{"formula": "the reaction O2* → 2 O* on Ir(111) precovered with 9.7 O per nm²", "case": "1.03 nm² cell", "xc": "harmonic transition-state theory on optB88-vdW//rev-vdW-DF2", "remark": "the same calculation in rev-vdW-DF2 missed its lab check on clean surfaces' barriers; the barrier may be too high, as the path starts above the reactants' lowest state; the layer rearranges into a higher form than its reference, and a lower one may exist; the search may have missed a lower arrangement of the layer; any barrier to entering the layer is left out", "log10 of the reaction probability per collision from the gas (300 °C, if the layer doesn't block it)": -3.1}
{"formula": "gaseous SiF2Br2", "case": "name: dibromodifluorosilane", "xc": "binary-encounter-Bethe (BEB) theory on Hartree-Fock orbitals with an ωB97M-V threshold", "remark": "not checked against measurements", "electron-impact ionization rate coefficient (Maxwellian electrons, kT = 2 eV) [m³/s]": 1.5e-16, "electron-impact ionization rate coefficient (Maxwellian electrons, kT = 3 eV) [m³/s]": 1.6e-15, "electron-impact ionization rate coefficient (Maxwellian electrons, kT = 5 eV) [m³/s]": 1.2e-14, "electron-impact ionization rate coefficient (Maxwellian electrons, kT = 10 eV) [m³/s]": 6.9e-14}
{"formula": "a-InGaO (In:Ga = 1:1)", "case": "In atom (neighbours O at 2.02, 2.07 and 2.16 Å; nearest metal In at 3.12 Å; 2.83 Å from the defect) with the most spin in its sphere at interstitial H (charge 0; as a hydroxyl; nearest metals Ga at 2.4 Å, Ga at 2.6 Å, In at 2.7 Å, In at 2.8 Å and Ga at 2.8 Å)", "xc": "r2SCAN", "remark": "not checked against measurements; a learned potential made the glass; this method's Ga and In couplings were 30 to 70% too small in two measured radicals; the isotropic part lacks core polarization; this form is never the stable one in HSE06", "isotropic ¹¹⁵In hyperfine coupling [MHz]": 4672, "principal ¹¹⁵In hyperfine value (smallest in size) [MHz]": 4556, "principal ¹¹⁵In hyperfine value (middle in size) [MHz]": 4562, "principal ¹¹⁵In hyperfine value (largest in size) [MHz]": 4897}
{"formula": "β-silicon nitride", "case": "substitutional Se on the N site (Se_N), 3-fold Si-coordinated N site, mean distance 1.74 Å, total magnetic moment 1 μB for q = -2 and 0 μB for q = -3", "xc": "HSE06", "remark": "it has rearranged away from the named sites; one charge is never the lowest (negative U); such barriers missed their lab check, and real ones can be far lower", "Marcus capture barrier (electron capture at charge -2) [eV]": 0.00, "Marcus capture barrier (hole capture at charge -3) [eV]": 2.14}
{"formula": "gas-phase electron-impact dissociative ionization e + HfCl3Br → HfCl2Br⁺ + Cl + 2e", "xc": "r²SCAN-D4//ωB97X-D3(BJ)", "remark": "not checked against measurements", "thermochemical threshold energy at 0 K [eV]": 12.95}
{"formula": "dissociative attachment process e + RhOBr → Br + RhO⁻ in the gas phase", "xc": "B2GP-PLYP-D3(BJ)//ωB97X-D3(BJ)", "remark": "not checked against measurements", "thermochemical threshold energy at 0 K [eV]": 1.39}
{"formula": "a free-standing (101) film of 6 cation layers cut from rutile (P42/mnm) SnO2", "case": "bare", "xc": "r²SCAN+rVV10", "remark": "not checked against measurements", "mean cation Bader charge in cation layer 1 (counted from the surface, mean of both faces) [e]": 2.47, "mean cation Bader charge in cation layer 2 (counted from the surface, mean of both faces) [e]": 2.60, "mean cation Bader charge in cation layer 3 (counted from the surface, mean of both faces) [e]": 2.60}
{"formula": "V_O near the a-HfO2/a-SiO2 interface", "case": "z = 0.3 Å into a-HfO2 (z = 0 at interface 1), bonding neighbors: 1 Hf, 1 Si", "xc": "r2SCAN", "remark": "one site in one model; shallow levels aren't counted; a lower structure may be missing", "stable charge with the Fermi level at the VBM of amorphous HfO2 [e]": 2, "stable charge with the Fermi level at the CBM of amorphous HfO2 [e]": 0.00}
{"formula": "Si–Ge bond cleavage in Si(GeH3)F2-GeH3 (a cluster model of SiGe) by F⁻ in aqueous solution", "case": "extra explicit waters: 3, etchant: 1 M, mechanism: associative", "xc": "ωB97M-V/SMD//B3LYP-D4", "remark": "this method missed its lab check; no saddle was found, so a constrained structure stands in for it", "electronic energy of the first transition state relative to the separated reactants (Si-F forms) [kJ/mol]": -29.7, "electronic energy of the third transition state relative to the separated reactants (Si-O forms) [kJ/mol]": -32.6}
{"formula": "tetragonal germanium dioxide", "case": "interstitial Zn atom (Zn_i), each chemical potential set to the energy per atom of the pure element", "xc": "r²SCAN with HSE06 band edges", "remark": "a lower state may be missing; not checked against measurements", "formation energy with Fermi level in mid gap [eV]": 1.50, "most stable charge with Fermi level in mid gap [e]": 2}
{"formula": "a free-standing (001) film of 6 cation layers cut from tetragonal (P42/nmc) HfO2", "case": "indexed on a 3.6 × 3.6 × 5.2 Å cell, with 1 NH3 taken up on each face per 25 Å² cell", "xc": "one-shot HSE06 on r²SCAN+rVV10 orbitals and geometries", "remark": "not checked against measurements; the film left that phase as it relaxed, and what it became depends on the search; sensitive to the arrangement of H; the k-mesh can miss a band edge", "ionisation energy (mean of both faces) [eV]": 6.66, "electron affinity (mean of both faces) [eV]": 1.31, "calculated band gap (counting any surface states) [eV]": 5.3}
{"formula": "the reaction Mo(CH2CHCH2)(CH2CHCH)* → Mo(CH2CHCH2)* + CH2CHCH* on Mo(110)", "xc": "r²SCAN+rVV10//rev-vdW-DF2", "remark": "the same calculation in rev-vdW-DF2 missed its lab check; the barrier may be too low, as DFT didn't follow the whole path", "activation barrier from the adsorbed reactant [eV]": 0.95}
{"formula": "amorphous InGaZnO4 cooled from the melt at 3 K/ps", "case": "O atom (bonded to 1 In and 2 Ga; 3.11 Å from the defect) at an O vacancy holding one H (charge +1; as H on metal; the missing O was bonded to 3 In; nearest metals In at 1.9 Å, In at 2.2 Å, In at 2.3 Å, Ga at 2.9 Å and Ga at 3.5 Å)", "xc": "LAK on r²SCAN geometries", "remark": "such values missed their lab check; a learned potential made the glass", "quadrupole coupling C_Q of ¹⁷O [MHz]": 4.71}
{"formula": "F-terminated Ge(111) (one F per surface Ge atom)", "case": "etch step (*Ge)2GeF2 + HF(g) → (*Ge)GeF3 + *GeH (HF breaking the Ge-Ge back bond; once the site has reacted with 1 F2), simulation box with 1.25 nm² in-plane area", "xc": "r²SCAN+rVV10", "remark": "an adsorbed atom starts beneath the surface; other bonds change too", "zero-point correction to the activation barrier (from the adsorbed state) [eV]": -0.06, "zero-point correction to the transition-state energy (relative to the separated reactants) [eV]": 0.01, "zero-point correction to the reaction energy (from the separated reactants to the product) [eV]": 0.01}
{"formula": "AlB2-type Ga2Ca", "case": "after r2SCAN structural relaxation", "xc": "r²SCAN + Boltzmann transport with a constant relaxation time", "remark": "this method missed its lab check on Hall coefficients for a constant mean free path; the lattice has imaginary phonons at 295 K in one or more functionals; a component's sign depends on the scattering that is assumed", "ordinary weak-field Hall coefficient at 295 K (negative if electron-like) (field along a) [×10⁻¹⁰ m³/C]": -1.43, "ordinary weak-field Hall coefficient at 295 K (negative if electron-like) (field along c) [×10⁻¹⁰ m³/C]": 13.7, "ordinary weak-field Hall coefficient at 295 K (negative if electron-like) (averaged over directions) [×10⁻¹⁰ m³/C]": 3.61}
{"formula": "rutile TiO2 supercell (16 formula units) containing 1 oxygen vacancy and 2 Al substituting for Ti", "case": "min-energy config. found, (101) film, +1% biaxial strain, SG P1, ideal rutile axes, monodomain, 0 K, const. strain", "xc": "PBEsol", "remark": "the same calculation in r2SCAN+rVV10 missed its lab check; the rutile cell can't hold a distortion that may lower it; functionals disagree over twofold along one direction; for one orientation of the dopants; the cell is polar, so this may be a frozen ferroelectric's response; undoped rutile TiO2 comes out much too soft", "lowest principal static permittivity": 77.7, "middle principal static permittivity": 112, "highest principal static permittivity": 190}
{"formula": "amorphous SiO2 surface bearing 4.1 OH groups per nm²", "case": "MoO2Cl2 adsorbed on a full inhibitor layer of pyridine (bound by pyridine → pyridine*; 2.1 per nm²), 1.45 nm² of surface per supercell", "xc": "transition-state theory on ωB97M-V//r²SCAN+rVV10", "remark": "not checked against measurements; one patch of a glass that a learned potential made; the slab has a lower form; with estimated vibrations", "Arrhenius activation energy of molecular desorption (400 °C) [eV]": 1.01, "log10 of the rate constant of molecular desorption in s⁻¹ (250 °C)": 7.6, "log10 of the rate constant of molecular desorption in s⁻¹ (400 °C)": 9.8, "log10 of the rate constant of molecular desorption in s⁻¹ (550 °C)": 11.1}
{"formula": "interstitial oxygen at the (011) twin boundary in C54 TiSi2", "case": "1.13 nm² of boundary area per solute atom, cell axes in order of increasing length a, b, c", "xc": "r2SCAN", "remark": "not checked against measurements", "Rice-Wang change in the work of separation per solute atom (negative if embrittling) (solute left where the cleavage finds it) [eV]": -2.76, "change in the work of separation per area (solute left where the cleavage finds it) [J/m²]": -0.39, "free-surface segregation energy from an interstitial site in bulk TiSi2 (negative if bound) (solute left where the cleavage finds it) [eV]": -3.55}
{"formula": "product complex (PC) for the ligand exchange SiHCl3(g) + Al(C2H5)3(g) → SiCl3CH2CH3(g) + AlH(C2H5)2(g)", "case": "spin multiplicity 1", "xc": "PW6B95-D3(BJ)//ωB97X-D3(BJ)", "remark": "not checked against measurements", "enthalpy at 298 K relative to the separated reactants [kJ/mol]": -61.2}
{"formula": "free-standing ZrO2 slab (parent phase: tetragonal P42/nmc, orientation: (001), cation layers: 4)", "case": "indices based on a 3.6 × 3.6 × 5.2 Å unit cell, bare surfaces", "xc": "r²SCAN+rVV10", "remark": "this method missed its lab check", "change from the bulk in the spacing between cation layers 1 and 2 (counted from the surface, mean of both faces) [%]": 1.9, "change from the bulk in the spacing between cation layers 2 and 3 (counted from the surface, mean of both faces) [%]": 1.5}
{"formula": "gas-phase electron-impact dissociative ionization e + C6F14 → CF3CF2CF2CF2CF2CF2⁺ + F + 2e", "case": "parent molecule: perfluorohexane", "xc": "r²SCAN-D4//ωB97X-D3(BJ)", "thermochemical threshold energy at 0 K [eV]": 14.04}
{"formula": "amorphous Ta2O5 surface bearing 4.7 OH groups per nm²", "case": "reaction O-H* + Mo(NtBu)2(NMe2)2 → O-Mo(NtBu)(NHtBu)(NMe2)2* (Mo(NtBu)2(NMe2)2 = bis(tert-butylimido)bis(dimethylamido)molybdenum), 10 Pa gas pressure, 1.27 nm² cell", "xc": "transition-state theory on r²SCAN+rVV10", "remark": "this method missed its lab check on sticking probabilities; a lower, reacted state exists; crowded by its periodic images; one patch of a glass that a learned potential made; the product can fall back, so it assumes a further step that takes 1 s; the slab has a lower form; with estimated vibrations", "log10 of the net rate per site in s⁻¹, ignoring competing reactions (150 °C)": 0.7, "log10 of the net rate per site in s⁻¹, ignoring competing reactions (250 °C)": -0.1, "log10 of the net rate per site in s⁻¹, ignoring competing reactions (350 °C)": -2.9, "log10 of the net rate per site in s⁻¹, ignoring competing reactions (450 °C)": -5.0}
{"formula": "isolated system of one neutral manganese atom and one neutral cesium atom", "case": "b = 0 trajectory on the lowest electronic state found, as a function of relative translational energy", "xc": "scalar-relativistic LDA", "remark": "not checked against measurements", "distance of closest approach (at 1 eV) [Å]": 2.147, "distance of closest approach (at 3 eV) [Å]": 1.913, "distance of closest approach (at 10 eV) [Å]": 1.636, "distance of closest approach (at 30 eV) [Å]": 1.388, "distance of closest approach (at 100 eV) [Å]": 1.102, "distance of closest approach (at 300 eV) [Å]": 0.864}
{"formula": "H-covered Si0.75Ge0.25(001)-2×1, strained to the lattice of Si (−1.0%)", "case": "reaction SiH2(g) + H* → SiH3* (insertion in a surface bond) at a surface Si atom, 2.36 nm² cell", "xc": "ωB97M-V//r²SCAN+rVV10", "remark": "not checked against measurements; a structure isn't fully relaxed; one random arrangement of the alloy", "reaction energy (from the separated reactants to the product) [eV]": -2.68}